Simulation summary

M'-YTaO4 (P2/c), neutral Ta vacancy, 24-atom cell, from the pure elements
functional: DFT (PBE)
formation energy: 17.11 eV

In2Ga2SSe3 (P3m1), V_Se^{×} defect (site 2 of 3), +1% biaxial strain in the (0001) plane of the ordered structure, 32-atom supercell, referenced to the pure elements
functional: PBE+D3(BJ)
formation energy: 3.04 eV

KBa2Nb3O9 (P-3m1), V_Nb^{×} defect (site 1 of 2), 30-atom supercell, referenced to the pure elements
functional: DFT (PBEsol)
remark: doubtful
formation energy: 7.15 eV

MgZn5O6 (P3m1), neutral Mg-on-Zn antisite (site 5 of 5), 36-atom cell, from the pure elements
functional: RPBE
remark: doubtful: it includes the strain energy of another functional's geometry
formation energy: -2.20 eV

Ta2CuAl (Pmmm), Ta_Cu^{×} defect, 32-atom supercell, referenced to the pure elements
functional: MACE-MPA-0 (machine-learned potential)
formation energy: 0.40 eV

PbSiGe2 (P-4m2), Pb_i^{×} defect, 32-atom supercell, referenced to the pure elements
functional: DFT (PBEsol)
remark: doubtful: the cells may differ in a second way, such as a distortion that only some of them made, so their differences needn't come from the stated change
formation energy: 1.20 eV

Mo2SSe3 (P-3m1), V_S^{×} defect, 36-atom supercell, referenced to the pure elements
functional: optB88-vdW
remark: doubtful: it includes the strain energy of another functional's geometry
formation energy: 3.25 eV

SnSi5C6 (P3m1), V_C^{×} defect (site 1 of 6), 48-atom supercell, referenced to the pure elements
functional: MACE-MPA-0 (machine-learned potential)
formation energy: 3.33 eV

GaSb (P3m1), neutral Ga vacancy, 36-atom cell, Sb-rich
functional: PBEsol+D3
remark: doubtful: it includes the strain energy of another functional's geometry
formation energy: 1.76 eV

NbWS2Se2 (P-6m2), W_Nb^{×} defect, 24-atom supercell, referenced to the pure elements
functional: PET-MAD-S 1.6 (machine-learned potential)
remark: doubtful: it includes the strain energy of another functional's geometry
formation energy: 0.74 eV

BiSb3Se3Te3 (Cm), neutral Se vacancy (next to 3 Sb), 30-atom cell, from the pure elements
functional: PET-OMat-S+D3(BJ) (machine-learned potential)
formation energy: 1.78 eV

Na3AgS2 (Ibam), neutral Ag-on-Na antisite (site 1 of 2), 24-atom cell, from the pure elements
functional: MACE-MPA-0+D3(BJ) (machine-learned potential)
formation energy: 1.92 eV